{"formula": "clean Mo(110)", "case": "surface Mo atom (bonded to 10 Mo, and to Cl and Ti of the adsorbate; 0.1 Å below the adsorbate-free surface's top heavy atom; one of 2 alike) beside intact adsorbed TiCl4, adsorption density 0.89 nm⁻²", "xc": "r2SCAN ΔSCF on r2SCAN+rVV10 geometries", "remark": "its lab check passed, but had no case like this; partly dissociated, with a bond stretched by over 18%; at best metastable, as a reacted form is lower", "Mo 3d5/2 BE (vs. EF, one-point calibration to experiment) [eV]": 227.53, "Mo 3d5/2 binding energy shift relative to the substrate peak [eV]": -0.37, "initial-state contribution to the Mo 3d5/2 core-level shift relative to the substrate peak [eV]": -0.33, "relaxation contribution to the Mo 3d5/2 chemical shift with respect to the substrate peak [eV]": -0.04}
{"formula": "clean Co(0001)", "case": "Mo atom (in C5MoO5; bonded to 5 C and O, and to 2 Co of the surface) of reacted Mo(CO)6 (split into C5MoO5 (on Co) and CO (on Co)), adsorption density 1.19 nm⁻²", "xc": "PBEsol ΔSCF on r2SCAN+rVV10 geometries", "remark": "its lab check passed, but had no case like this; its calibration, in a metal, may not carry over; other products may be lower; less sure for a transition metal in a compound", "Mo 3d5/2 BE (vs. EF, one-point calibration to experiment) [eV]": 227.74}